Calculated properties

Calculations on a surface Zn atom (bonded to 3 O, and to O of the adsorbate; 1.5 Å below the adsorbate-free surface's top heavy atom) beside reacted H2O2 (split into HO2 (on Zn) and H (on O)) on bare a-InGaZnO4 surface (adsorbed at a surface density of 0.86 × 10¹⁴ per cm²) with r2SCAN on r2SCAN+rVV10 geometries (remark: one small patch, and a learned potential made the glass; other products may be lower) yield a ground-state QTAIM charge of Zn of 1.32 e and a final-state Bader charge of Zn, including the core-hole charge of 1.91 e.

With transition-state theory on HSE06-D3(BJ)//r2SCAN+rVV10, we obtain for the reaction O-[C3H9Si]* + AlEt3 → O-AlEt2* + [C3H9Si]Et (AlEt3 = triethylaluminium) at a full inhibitor layer of (dimethylamino)trimethylsilane (bound by SiMe3(NMe2) + H* → SiC3H9* + C2H7N; 0.7 per nm²) on methylated amorphous SiO2 (a model of SiOCH), with 2.8 Si-CH3 and 1.4 OH per nm² (1.45 nm² cell, gas at 10 Pa) (remark: not checked against measurements; one patch of a glass that a learned potential made; the slab may have a lower form; with estimated vibrations) a log10 of net reaction events per site per second at 150 °C, disregarding competing reactions of -15.1, a log10 of net reaction events per site per second at 250 °C, disregarding competing reactions of -13.0 and a log10 of net reaction events per site per second at 350 °C, disregarding competing reactions of -11.6.

Calculations on Ti_N defect in a freestanding h-BN monolayer with HSE06 hybrid DFT (remark: the same atoms are lower as another defect; such sites, shapes and spins missed their lab check) yield a separation between the Ti atom and its closest neighbour, B, for q = 0 of 2.15 Å, a Bader charge of the Ti atom in charge state 0 of 0.87 e, a net spin magnetic moment (q = -1) of 0.0 μ_B, a separation between the Ti atom and its closest neighbour, B, for q = -1 of 2.14 Å and a Bader charge of the Ti atom in charge state -1 of 0.60 e.

Calculations on Ta(NMe2)5 adsorbed on bare monoclinic HfO2(-111) (not dissociated, surface concentration 0.76E14 cm-2) with ωB97M-V//r2SCAN+rVV10 (remark: not checked against measurements; partly dissociated, with a bond stretched by over 18%) yield an electronic adsorption energy ΔE_ads, exothermic negative of -2.93 eV.